DFT results

| formula | symmetry | system | functional | remark | result |
|---|---|---|---|---|---|
| tetragonal NbVO4 | I41md, no. 109 | -1.5% axial strain in the [001] direction | PET-OMat-S (machine-learned potential) | - | elastic strain energy 2.251 meV/atom; uniaxial stress σ (positive in tension) -4.087 GPa |
| tetragonal TiNb4Ru5 | P4/mmm, no. 123 | - | PET-OMat-S (machine-learned potential) | without LO-TO splitting | maximum zone-center phonon frequency (no LO-TO splitting) 275 cm-1 |
| NbTi2Si2Ge | P2/m | +4.5% biaxial strain in the (001) plane, other dimensions held | PET-MAD-S 1.6 (machine-learned potential) | - | elastic strain energy 58.19 meV/atom; avg. in-plane stress (+ = tension) 12.32 GPa |
| WMoN2 | P63/mmc | - | r2SCAN | - | heat of formation -0.38 eV per atom |
| cubic TaMnRuAl | F-43m, no. 216 | - | PBE | - | average volume per atom 14.2 Å³ per atom |
| Ge2SiC | P-4m2 | +1% biaxial strain in the (100) plane | r2SCAN | - | c lattice constant 5.199 angstrom; density 4.622 g/cm^3; mean nearest-neighbour (NN) spacing 2.157 angstrom; shortest bond length from Ge to its first coordination sphere 2.094 angstrom; longest Ge–neighbour distance in the first coordination sphere 2.336 angstrom; ε⊥ (normal to the (100) plane) -0.479 % |
| Cd5Hg3Te8 | Pm | Pm order with 50% unlike pairs | Stillinger-Weber (force field) | - | total energy with respect to the Pm configuration with 33% unlike-atom pairs -0.006 meV/atom |
| monoclinic GeSi5 | Pm, no. 6 | +2.4% [010]/[001] shear strain | PBEsol | doubtful: the gap is so narrow that the bands may be inverted | hole effective mass (harmonic mean over directions) 0.201 m_0 |